Si3Ge3Sn2 (Pm, #6), 1 + 1 superlattice; r²SCAN; average volume per atom 24.6 A^3/atom
W2HfTiO8 (Pmma, #51), 2 + 2 superlattice; PET-OMAD-S (machine-learned potential); Hill-averaged shear modulus GH 73.81 GPa; Young's modulus E in the Hill approximation 200.3 GPa; Poisson's ratio (Hill) 0.357; longitudinal wave velocity of the polycrystalline aggregate 6.127 km/s; polycrystalline shear wave velocity 2.890 km/s; Debye characteristic temperature from elastic data 431.4 K
TiNbRe2 (C2/m, #12); GGA-PBE (remark: doubtful: it includes the strain energy of another functional's geometry); formation enthalpy -0.25 eV per atom
In2PAs (P-4m2, #115); GGA-PBEsol; average volume per atom 26.8 A^3/atom
FeCoNi2B4 (Pmm2, #25), 1 + 1 superlattice; SCAN; density of states within about 0.4 eV of the Fermi energy 0.298 states/eV per atom; spin polarization near the Fermi level 7.22 %; maximum local spin moment 1.550 μB
ZrSnSe2S2 (P2/m), 2 + 2 superlattice; PBE+D3(BJ); average distance between S and its 3 nearest neighbours 2.594 Å; average distance between Se and its 3 nearest neighbours 2.704 Å
SnGeSi6 (P3m1, #156), 2 + 2 superlattice; HSE; calculated energy band gap 0.30 eV
CsSnClIBr (Pmmm, #47), 2 + 2 superlattice; GGA-PBEsol; orientationally averaged effective hole mass (harmonic average) 0.359 m_0
Cu4CoNiSn2 (Amm2, #38), 1 + 1 superlattice; DFT-LDA; average volume per atom 12.9 A^3/atom
CuI, two-dimensional crystal; HSE03; calculated energy band gap 3.10 eV
WSiC2 (P63mc, #186); DFT-LDA; density of states within about 0.4 eV of the Fermi energy 0.381 states/eV per atom
InGaS2, two-dimensional crystal; r2SCAN+D4; calculated lowest direct bandgap 2.562 eV
TiWCo4Al2 (P4/mmm, #123), 1 + 1 superlattice; PET-OMat-S (machine-learned potential); average volume per atom 12.7 A^3/atom
MnSSe (P2/m, #10); HSE; calculated energy band gap 0.00 eV
CdBr2, two-dimensional crystal, two layers, turned 180°, Br over Br; r2SCAN+D3(BJ); adhesion energy between the two layers 0.117 J m-2
Ba2SnGeO6 (P4/mmm, #123), 2 + 2 superlattice; GGA-PBEsol; calculated energy band gap 0.00 eV
NaBiTeSe (P3m1), 1 + 1 superlattice; PET-MAD-S 1.6+D3(BJ) (machine-learned potential); C11 37.70 GPa; C12 46.08 GPa; C13 11.62 GPa; C33 19.31 GPa; C44 5.47 GPa; frequency of the highest optical mode at Γ in the computed cell 213.1 cm^-1
SnS2, two-dimensional crystal, two layers, parallel, S over Sn; DFT-LDA; VBM depth below vacuum 6.90 eV
SnBiSbTe4, two-dimensional crystal, two layers, turned 180°, Te over Te; r2SCAN+rVV10 (remark: doubtful); electron affinity (EA) 4.45 eV
Ge4S3Se4Te (P3m1, #156); r2SCAN+D3(BJ); density of states within about 0.4 eV of the Fermi energy 0.278 states/eV per atom
Ti2Pt2GeSi (P-4m2, #115); DFT-LDA (remark: doubtful); conduction-band effective mass 0.52 m_0
Bi2S3, sheet, two layers, parallel, S over a deeper S; PBEsol+D3(BJ); VBM depth below vacuum 5.83 eV
LaLuGeI2, two-dimensional crystal, two layers, turned 180°, I over Ge; PBEsol+D3(BJ) (remark: doubtful: the gap is so narrow that the bands may be crossed or inverted); calculated lowest direct bandgap 0.272 eV
Al2Ga2P3As (Pm, #6), 2 + 2 superlattice; GGA-PBE; average distance between Ga and its 4 nearest neighbours 2.412 Å; average distance between Al and its 4 nearest neighbours 2.406 Å